SevenNet-l3i5 (machine-learned potential) gives orthorhombic LiGaSeS in I2_12_12_1 (remark: without LO-TO splitting) a highest Γ-point phonon frequency of 346 cm⁻¹.

WC predicts that half-Heusler TiPtGe in F-43m (+2% uniaxial strain along [001], other dimensions held) has a wavenumber of the lowest-lying optical phonon at the Brillouin zone centre (negative if imaginary) of 189.7 cm⁻¹.

DSH gives cubic sodium calcium iridium hydride (NaCaIrH6) in F-43m a computed smallest valence-to-conduction band gap at the same k-point of 6.457 eV.

GW (G₀W₀@HSE06) predicts that rhombohedral cesium rubidium lanthanum iodide (CsRb2LaI6) in R3 has a computed bandgap of 6.23 eV.

LDA gives rock-salt TiC in Fm-3m (+2% uniaxial strain along [111], other dimensions held) a wavenumber of the lowest-lying optical phonon at the Brillouin zone centre (negative if imaginary) of 526.9 cm⁻¹.

SOGGA predicts that gamma′-TiCo3 has a wavenumber of the lowest-lying optical phonon at the Brillouin zone centre (negative if imaginary) of 196.2 cm⁻¹.

LDA predicts that tetragonal intermetallic V2Pb in I4/mmm has a single-crystal elastic constant C13 of 100.2 GPa, a single-crystal elastic constant C33 of 226.6 GPa, a single-crystal elastic constant C44 of 84.47 GPa, a Poisson's ratio (Voigt–Reuss–Hill average) of 0.291, a longitudinal acoustic velocity (polycrystalline average) of 4.824 km/s and a polycrystalline transverse sound velocity of 2.618 km/s.

LDA gives monoclinic sodium copper zirconium telluride (Na2Cu2ZrTe4) in C2/m (remark: doubtful: it includes the strain energy of another functional's geometry) a heat of formation of -0.61 eV atom⁻¹.